Simulation summary

Q: What does HSE06 on r²SCAN geometries give for an O atom (bonded to 1 In, 1 Ga and 1 Zn at 1.84 to 2.13 Å) in amorphous InGaZnO<sub>4</sub> quenched at 3 K/ps (pristine, quenched model 4) (remark: such values missed their lab check; a learned potential made the glass; the sign means little, as η is near 1)?
A: The NQCC C_Q for ¹⁷O is 4.54 MHz.

Task: estimate the HSE06 on r²SCAN geometries result for an O atom (bonded to 2 In and 2 Zn; 2.95 Å from the defect) at interstitial H (charge -1; as a hydroxyl; nearest metals Ga at 2.2 Å, Zn at 2.2 Å, Ga at 2.5 Å, Zn at 2.6 Å and In at 3.1 Å) in amorphous In-Ga-Zn oxide (In:Ga:Zn = 4:2:3) (remark: such values missed their lab check; a learned potential made the glass; metals trap two of the electrons, and in HSE06 such forms are almost never as stable as charge +1; includes a lasting rearrangement of the glass).
Answer: NQCC C_Q for ¹⁷O -2.66 MHz

Task: estimate the HSE06 on r²SCAN geometries result for an O atom (bonded to 3 Ga; 2.76 Å from the defect) at interstitial H (charge -1; as H on metal; nearest metals In at 1.7 Å, Ga at 2.5 Å, Ga at 2.6 Å, Ga at 3.3 Å and Ga at 3.3 Å) in amorphous In-Ga-Zn oxide (In:Ga:Zn = 2:2:1) (remark: such values missed their lab check; a learned potential made the glass; the structure isn't a minimum in HSE06; usually not the lowest form at this charge).
Answer: NQCC C_Q for ¹⁷O 5.54 MHz

Q: What does DFT (r2SCAN) give for an O atom (bonded to 3 In; 3.28 Å from the defect) at interstitial H (charge +1; as a hydroxyl; nearest metals In at 2.6 Å, In at 2.7 Å, In at 2.7 Å, In at 2.8 Å and In at 3.0 Å) in amorphous InZnO_x (In/Zn = 5/1) (remark: such values missed their lab check; a learned potential made the glass)?
A: The NQCC C_Q for ¹⁷O is 5.62 MHz and the electric-field-gradient (EFG) asymmetry η is 0.64.